Simulation summary

Crystal & Space group & Functional & Result \\
\hline
PdCa2Si & Amm2, #38 & r²SCAN & resistivity times mean free path along worst axis 54.6 ×10⁻¹⁶ Ω m² \\
Ag3K2F8 & P4/mmm, #123 & r²SCAN & resistivity times mean free path along worst axis 125 ×10⁻¹⁶ Ω m² \\
Rb3Mn2S4 & C2/c & r²SCAN+rVV10 & resistivity times mean free path along worst axis 310 ×10⁻¹⁶ Ω m² \\
Sn3ZnRh4La2 & P-4m2, #115 & r²SCAN & resistivity times mean free path along worst axis 33.5 ×10⁻¹⁶ Ω m² \\
Ga2Zn2Ti3 & Cmmm, #65 & r²SCAN & resistivity times mean free path along worst axis 36.4 ×10⁻¹⁶ Ω m² \\
Ta3VIr4 & P2/m & r²SCAN & resistivity times mean free path along worst axis 15.8 ×10⁻¹⁶ Ω m² \\
AuGe2Te2 & C2/c & r²SCAN+rVV10 & resistivity times mean free path along worst axis 38.1 ×10⁻¹⁶ Ω m² \\
PtRh6Ni & P4/mmm, #123 & r²SCAN & resistivity times mean free path along worst axis 6.26 ×10⁻¹⁶ Ω m²; spin polarisation of current -32 % \\